| crystal | system | functional | remark | net Pt growth per cycle (200 °C) [atoms/nm²] | net Pt growth per cycle (300 °C) [atoms/nm²] |
|---|---|---|---|---|---|
| thermal ALD of Pt on Pt(111) from PtF6, then HCHO | doses: 10 Pa for 2 s then 100 Pa for 10 s, with 5 s purges | a mean-field microkinetic model on rev-vdW-DF2 (worse than guessing on published processes) | this model missed its lab check; no growth of Pt; that may be false, as this functional puts deposition too far uphill | 0.00 | 0.00 |